DFT results

Crystal  Space group  System  observed  Functional  Remark  Result
ordered Ba2Si0.5Ge0.5  R-3m, No. 166  -  -  GGA-PBEsol  -  computed band-gap energy 0.00 eV
La2RhBi4  P-4m2, No. 115  -  -  HISS  -  density of states within about 0.4 eV of the Fermi energy 0.500 states/eV per atom
K2MnI5  I4mm, No. 107  -  -  vdW-DF  doubtful  effective mass of electrons 1.28 m_e
cadmium monoxide  Fm-3m, No. 225  F_O defect, 1 of 16 replaced  -  MS-PBEl  -  density of states within about 0.4 eV of the Fermi energy 0.036 states/eV per atom
AuFeF6  P-1, No. 2  -  -  r²SCAN+rVV10  -  net spin moment 0.62 μB/atom
Sc6SbAs3S2  P-1, No. 2  W_Sc defect (next to 3 As, 2 S and 1 Sb), 1 of 18 replaced  -  HISS  -  density of states within about 0.4 eV of the Fermi energy 0.230 states/eV per atom
perovskite YGaO3 (100) surface  Pnma, No. 62  slab thickness = 8.3 Å  -  HISS  -  computed direct band gap 5.021 eV
Ta5Mo4Pt (110) surface  P4/mmm, No. 123  slab thickness = 9.1 Å  -  GGA-PBEsol  -  computed band-gap energy 0.00 eV
Li2ZrF6  P-31m  (11-20) surface, 10.0 Å film  -  r²SCAN  -  mean nearest-neighbor separation 1.934 Å; separation of the film's two opposite outermost atomic planes 8.742 Å; shortest interatomic distance 1.859 Å
KH2MnPO5  Pmn21, No. 31  -  -  r²SCAN  not the ground state  net spin moment 0.50 μB/atom
Sc3Zr2Co2 (001) surface  C2/m, No. 12  slab thickness = 14.9 Å  -  BEEF-vdW  doubtful: it includes the strain energy of another functional's geometry  E_surf 1.51 J/m²
W3Mo3RuIr  R3  neutral Ir vacancy, 32-atom cell, from the pure elements  -  r²SCAN  -  defect formation energy 3.85 eV
RhGaSb  F-43m, No. 216  -  -  revTPSS  -  density of states within about 0.4 eV of the Fermi energy 0.395 states/eV per atom
V2GeO6  C2/m, No. 12  -  -  PBEsol+DMFT  -  largest lasting magnetic moment of any d shell in the paramagnetic regime 0.918 μB; highest instantaneous on-site magnetic moment of the d electrons 1.552 μB; QP mass enhancement 4.325
MoPt2 (001) surface  Immm, No. 71  slab thickness = 8.3 Å  -  GGA-PBEsol  -  density of states within about 0.2 eV of the Fermi energy 0.878 states/eV per atom
ordered In0.4Ga0.6P  C2, No. 5  Cd_Ga defect (site 2 of 2), dopant: Cd, 16.7%  In0.4Ga0.6P (alloy, F-43m): optical gap = 1.85 eV (continuous film 3-3.5 nm thick on GaP(111), made by In ion implantation and annealing, optical absorption edge extrapolation)  LDA  -  computed largest eigenvalue gap in the neighborhood of the Fermi level 0.827 eV; computed energy separation between the highest filled and lowest empty states 0.000 eV
Mg2V3O8 (100) surface  C2/m, No. 12  slab thickness = 4.9 Å  -  GGA-PBEsol  -  density of states within about 0.2 eV of the Fermi energy 0.529 states/eV per atom; electron spin polarization in an energy window around E_F 90.56 %; largest atomic spin magnetic moment 0.799 μB
YSc3Al4N8  Cm, No. 8  P_N defect (site 5 of 8), dopant: P, 3.12%  -  GGA-PBEsol  doubtful: the cells may differ in a second way, such as a distortion that only some of them made, so their differences needn't come from the stated change  computed largest eigenvalue gap in the neighborhood of the Fermi level 0.851 eV; computed energy separation between the highest filled and lowest empty states 0.851 eV
ordered Mg0.4Zn0.6Se0.8Te0.2  R3m, No. 160  -  -  GGA-PBEsol  without LO-TO splitting  highest Γ-point phonon frequency 334 cm⁻¹
BaPdIn  C2/m, No. 12  -  -  HSE06  doubtful: it includes the strain energy of another functional's geometry  formation energy per atom -0.72 eV/atom
Y2PdSe  R-3m, No. 166  -  -  GGA-PBEsol  -  density of states within about 0.2 eV of the Fermi energy 0.683 states/eV per atom; average v_F 3.633 10⁵ m/s
In3Ga3SSe5  Cm, No. 8  ultrathin sheet, N = 2 layers  -  rVV10  -  electron affinity χ 4.87 eV
Sr2Ti2O5  P4/mmm, No. 123  neutral C_i defect, calculated in a cell of 36 atoms  -  GGA-PBEsol  -  density of states within about 0.4 eV of the Fermi energy 0.290 states/eV per atom
LiNbO3-type magnesium titanium trioxide  R3c, No. 161  -  -  r²SCAN  doubtful  effective mass of electrons 1.87 m_e
platinum monosilicide (101) surface  I4/mcm, No. 140  slab thickness = 8.0 Å  bulk PtSi (phase not stated): band gap = 0 eV (metallic, no gap)  HSE06  -  computed band-gap energy 0.00 eV
Ca4Mg (001) surface  P-421c, No. 114  slab thickness = 7.7 Å  -  HISS  doubtful: the k-mesh, or the interpolation on it, may be too coarse  work function Φ 2.73 eV
LiLuSTe (11-20) surface  P3m1, No. 156  slab thickness = 12.2 Å  -  HSE06  -  computed direct band gap 2.928 eV
ordered Ag2Te0.5SeS1.5  C2/m, No. 12  -  -  GGA-PBEsol  -  formation energy per atom -0.03 eV/atom
CsZnAs  P4/nmm  -  -  M06-2X  -  computed band-gap energy 2.96 eV
Mg2Pd3Zn4 (010) surface  C2/m, No. 12  slab thickness = 7.8 Å  -  optB88-vdW  -  work function Φ 3.83 eV
Mg2Sc2Ir4B (101) surface  I4/mmm, No. 139  slab thickness = 14.0 Å  -  r²SCAN  -  density of states within about 0.2 eV of the Fermi energy 0.257 states/eV per atom
Ru2Co2CuAl5 (110) surface  P4/mmm, No. 123  slab thickness = 4.2 Å  -  r²SCAN  doubtful: the cells may be in different spin or electronic states, so their differences needn't come from the stated change  E_surf 2.11 J/m²